Computed values

Tersoff (force field) predicts that ordered Si0.25Ge0.75 (Imm2) has a highest zone-centre vibration of the computed cell of 428.8 cm⁻¹ and an energy of mixing from Si and Ge in the P63/mmc structure of 5.359 meV/atom. LDA predicts that antimony selenobromide (P3m1) has a highest zone-centre vibration of the computed cell of 217.9 cm⁻¹. GFN1-xTB (tight binding) predicts that ordered AlP0.75Sb0.25 (Pmm2) has a highest zone-centre vibration of the computed cell of 417.0 cm⁻¹. r2SCAN+D3(BJ) predicts that HgS (C2) has a highest zone-centre vibration of the computed cell of 355.1 cm⁻¹. PET-MAD-S 1.6+D3(BJ) (machine-learned potential) gives PoSe2 (C2/m) a highest zone-centre vibration of the computed cell of 185.7 cm⁻¹. GFN1-xTB (tight binding) gives In2GaAlAsP3 (Cm) a highest zone-centre vibration of the computed cell of 409.4 cm⁻¹. r2SCAN+D3(BJ) gives H8N2IBr (P4mm) a highest zone-centre vibration of the computed cell of 3257 cm⁻¹ and an energy of mixing from H4NI and H4NBr in the P4/nmm structure of 4.688 meV/atom. HSE06 predicts that BeAg2SnTe2Se2 (C2) has a highest zone-centre vibration of the computed cell of 470.3 cm⁻¹ and an energy of mixing from BeAg2SnSe4 and BeAg2SnTe4 in the I-4 structure of 12.44 meV/atom.